Computed values

SrCo₂ZrO₆ (space group P4/mmm), under 6 GPa pressure by optB88-vdW -> mean atomic volume 10.1 Å³/atom
titanium hydride (TiH₂) (space group I4/mmm), in the ZrH₂ lattice by DFT-PBE -> calculated bandgap 0.00 eV; vs measured: unstrained TiH2 (phase not stated): band gap 0 eV (a metal, no gap)
Ru₃Rh (space group Pm3̄m) by DFT-PBEsol -> minimum optical phonon frequency ω_min at the Γ point (imaginary modes negative) 127.3 cm⁻¹
AsNbSe₂Te₂ (space group P6̄m2) by PBE+D3(BJ) -> lattice parameter along the a axis 3.489 Å, length of lattice vector c 13.38 Å, density ρ 6.837 g/cm^3, mean distance to the closest neighbouring atom 2.725 Å
AgGaS2 (space group Pmn21) by LAK -> calculated minimum vertical band gap 0.552 eV; vs measured: AgGaS2 (I-42d): band gap 2.62 eV (298 K)
Ti₃NO₃ (space group R3̄m) by DFT (LDA) -> average DOS within approximately ±0.4 eV of the Fermi level 0.525 states/eV per atom
SiO2 (space group P6222), -1.5% biaxial strain in the (0001) plane by PBE0@PBE -> calculated bandgap 8.22 eV; vs measured: unstrained SiO2 (quartz, P3121): band gap 9.0 eV (approximate)
BeNi (space group Pm-3m) by PET-OMat-S (machine-learned potential) -> mean atomic volume 8.8 Å³/atom
In₅GaAs₆ (space group P4̄m2), under 1.5 GPa pressure by DFT-PBEsol (remark: without LO-TO splitting) -> maximum zone-center phonon frequency (no LO-TO splitting) 246 cm⁻¹
ruthenium aluminide (RuAl) (space group P2₁3) by DFT (LDA) -> minimum optical phonon frequency ω_min at the Γ point (imaginary modes negative) 119.9 cm⁻¹
rhombohedral ScCuO₂, +2.4% uniaxial deformation along [0001] by DFT-PBEsol (remark: without LO-TO splitting) -> maximum zone-center phonon frequency (no LO-TO splitting) 662 cm⁻¹
YVO₃ (space group Imma), +1% uniaxial deformation along [010] by DFT-PBE -> magnetic moment 0.40 μB/atom